According to r²SCAN with HSE06 band edges, Ge(Zn) in Zn2Ge2AsP3 in C2 has a unpaired electrons (charge +2) of 0.00, a unpaired electrons (charge +1) of 1, a unpaired electrons (charge 0) of 0.00 and a unpaired electrons (charge -2) of 0.00.